Simulation summary

| Crystal | Symmetry | Case | Theory | Result |
|---|---|---|---|---|
| K2SrNb2O7 | #139 | - | PBEsol | atomic volume 14 A^3/atom |
| CaTl2MoWO8 | R3m | - | GAM | hole conductivity effective mass (directional harmonic mean) 1.313 m_0 |
| Hf2Sn3S6Se4 | #156 | at a pressure of 1 GPa | rev-vdW-DF2 | electron effective mass 0.52 m_0 |
| PtAg3 | #221 | shear strain of +3.6% between the [001] and [110] directions | r2SCAN+rVV10 | electronic DOS in a window of about ±0.2 eV centered on the Fermi energy 0.245 states/eV per atom; average electron speed at the Fermi level 9.768 10⁵ m/s; strain-induced change in total energy 3.718 meV per atom; shear stress τ 2.179 GPa |
| Ba3HfZr2As6 | #12 | at the lattice parameters of Ba3HfZr2P6 | HISS | calculated energy band gap 0.0 eV |
| Co2Sn3 | #116 | -1% biaxial strain parallel to (001) | PBEsol | strain perpendicular to the (001) plane 0.953 % |
| TiReFe4 | #216 | - | vdW-DF2 | electronic DOS in a window of about ±0.2 eV centered on the Fermi energy 1.681 states/eV per atom; spin polarisation near the Fermi level 2.71 %; largest on-site spin moment 1.399 μB |
| Ni5Al2In | #65 | - | r2SCAN | electronic DOS in a window of about ±0.2 eV centered on the Fermi energy 0.483 states/eV per atom |